{"formula": "Au4Al", "sg": "I4/m", "case": "neutral H_{i} center, cell size N_atoms = 25", "xc": "HISS", "near-Fermi-level density of states (DOS, window half-width ≈ 0.4 eV) [states/eV per atom]": 0.211}
{"formula": "Co2HfSi2", "sg": "Fmmm", "xc": "HISS+SOC", "near-Fermi-level density of states (DOS, window half-width ≈ 0.4 eV) [states/eV per atom]": 0.263}
{"formula": "NiAu2Sb6", "sg": "P-31m", "xc": "PET-OMat-S (machine-learned potential)", "elastic constant C44 [GPa]": 38.83, "VRH Poisson's ratio": 0.331, "polycrystalline longitudinal sound velocity [km s⁻¹]": 3.557, "vt (polycrystal) [km s⁻¹]": 1.788, "Debye temperature from elastic wave velocities [K]": 203.6}
{"formula": "Rb3LuP2O8", "sg": "P-3m1", "case": "neutral V_{P} center, cell size N_atoms = 42", "xc": "r2SCAN", "total spin moment per cell [Bohr magnetons]": 1, "highest spin moment of any atom [Bohr magnetons]": 0.456}